Computed values

Compound & Space group & Method & Lowest optical-branch frequency at the BZ center (negative for an imaginary mode) [cm⁻¹] \\
\hline
gamma-SrRh2As2 & - & HSE06 & 97.12 \\
Be2Zn5S5Te2 & R3m, rhombohedral & PET-OMat-S (machine-learned potential) & 25.23 \\